Crystal & Symmetry & Method & E$_{form}$ [eV per atom] \\
\hline
Hf3VP4 & P3m1 & WC & -1.21 \\
NiAg7 & Fm-3m & MS-B86bl & 0.11 \\
tetragonal HfV$_{2}$N & P4/nmm & r²SCAN & -0.97 \\
tetragonal W$_{2}$RuNi & P4/mmm & GGA-PBEsol & -0.01 \\